optB88-vdW predicts that a (110) slab of Ba₂MgSO₆ [Fm3̄m] (5.5 Å thick layer) (remark: doubtful: it includes the strain energy of another functional's geometry) has a surface energy σ of 1.42 J/m².
v2-sregTM predicts that Sb incorporated on the Ti sublattice in 1T-titanium ditelluride (1 of 9 replaced) has a density of states N(E) averaged over approximately EF ± 0.4 eV of 0.467 states/eV per atom.
BEEF-vdW gives Hf₃TiZn [Cmcm] (remark: doubtful: it includes the strain energy of another functional's geometry) an excess enthalpy over a mechanical mixture of I4/mmm Ti₄Zn and I4/mmm Hf₄Zn of 24.76 meV per atom.
MACE-MPA-0 (machine-learned potential) gives Mn incorporated on the Co sublattice in Y₂CoNiB₂N₂ [P4̄m2] (1 of 4 replaced) an energy of substitution of 0.62 eV.
PET-OMAD-S (machine-learned potential) gives In3GaAl3N7 [Cm] a B0 of 162 GPa.
r2SCAN+D4 gives the (100) surface of In4AlP5 [I-4m2] (8.2 Å film) an EA of 3.92 eV.
HSE06+D3 predicts that a sheet of InS [R-3m] (3 layers) has an electron band mass of 0.22 m0.
DFT (PBEsol) predicts that a (110) slab of Y₂Ni₃ [Cmce] (6.6 Å thick layer) has a surface energy σ of 1.69 J/m².
r2SCAN+SOC gives a neutral N vacancy (next to 3 W and 3 Zr) in ZrNbW2N4 [P-6m2] (32-atom cell) a density of states N(E) averaged over approximately EF ± 0.4 eV of 0.318 states/eV per atom.
HSE06 hybrid DFT predicts that Ga incorporated on the Al sublattice in chalcopyrite silver aluminum telluride (1 of 8 replaced) has an energy of substitution of 0.39 eV.
DFT (PBEsol) predicts that Ti₂Sn [I4/mmm] has a formation energy per atom of -0.39 eV/atom.
MACE-MPA-0 (machine-learned potential) predicts that a neutral vacancy on the I sublattice (site 1 of 3) in CuI₃ [P1̄] (32-site supercell, μ_Cu at the Cu-rich limit) (remark: doubtful: it relaxed to a cell whose proportions differ from the given one's by over 8%) has a ΔEf of -0.04 eV.
HSEsol predicts that the (010) surface of Rb2AgTaS4 [Fddd] (13.5 Å film) has a calculated energy gap of 2.96 eV.
DFT (PBEsol) gives a (100) surface slab of MoCo₂Pt (ca. 7 Å thick, outermost cobalt exchanged for iridium) a work function φ of 5.24 eV.
r2SCAN+rVV10 predicts that Ta substituting for Mo in ZrMo2O8 [C2/m] (1 in 8) has a doped-site bond distance d_avg, averaged over the 4 nearest neighbours of 1.878 Å and a per-atom volume change ΔV/V0 of 6.017 %.
HSE06 hybrid DFT gives Sc₃Al₂As₃Se₃ [Pmm2] (remark: doubtful: it includes the strain energy of another functional's geometry) an excess enthalpy over a mechanical mixture of Pmm2 Al₅As₃Se₃ and Pmm2 Sc₅As₃Se₃ of 10.36 meV per atom.